DFT results

NaLi2PdPt2 [P4/mmm, No. 123]; r²SCAN; magnetic moment per atom 0.0 Bohr magnetons per atom
PbSnI4 [Pmm2]; rev-vdW-DF2; magnetic moment per atom 0.0 Bohr magnetons per atom
Sr2CaMgSn2 [P-4m2]; r2SCAN+rVV10; magnetic moment per atom 0.0 Bohr magnetons per atom
Ca2HfZrN4 [R-3m]; r²SCAN; magnetic moment per atom 0.0 Bohr magnetons per atom
NaNi2S3 [R-3m, No. 166]; r²SCAN; magnetic moment per atom 0.0 Bohr magnetons per atom
Cs2Ga2I3Br3 [R3m, No. 160]; r2SCAN+rVV10; magnetic moment per atom 0.0 Bohr magnetons per atom
Cs2AgAuCl6 [I4/mmm, No. 139]; r²SCAN; magnetic moment per atom 0.0 Bohr magnetons per atom
Sc2GeB2 [Cmmm, No. 65]; r²SCAN; magnetic moment per atom 0.0 Bohr magnetons per atom
Au4Hg2Tl [R-3m]; r²SCAN; magnetic moment per atom 0.0 Bohr magnetons per atom
SrPt3Sb [I4mm, No. 107]; r²SCAN; magnetic moment per atom 0.0 Bohr magnetons per atom
RbAc2CuSe4 [Cmcm, No. 63]; r²SCAN; magnetic moment per atom 0.0 Bohr magnetons per atom
Sr3RhSi [P4/nmm, No. 129]; r²SCAN; magnetic moment per atom 0.0 Bohr magnetons per atom
Sm2ThAlC [P42/mmc, No. 131]; r²SCAN (remark: 4f moments left out); magnetic moment per atom 0.0 Bohr magnetons per atom
CaPd2I6 [C2/m]; r2SCAN+rVV10; magnetic moment per atom 0.0 Bohr magnetons per atom
Ca3Hg4Po [R3m]; r²SCAN; magnetic moment per atom 0.0 Bohr magnetons per atom
Th2OsGe2 [C2/m, No. 12]; r²SCAN; magnetic moment per atom 0.0 Bohr magnetons per atom